Calculated properties

| Formula | Case | Method | Remark | Ground-state Bader charge of W [e] | Bader charge of W with the core hole (hole charge included) [e] |
|---|---|---|---|---|---|
| adsorbate-free W(110) | surface W atom (bonded to 10 W, and to Ga and C of the adsorbate; 0.1 Å above the adsorbate-free surface's top heavy atom) beside the adsorbed product of the step GaMe3 → GaMe2* + Me*, θ = 0.88 nm⁻² | r²SCAN on r²SCAN+rVV10 geometries | the product may have lower forms | 0.13 | -0.47 |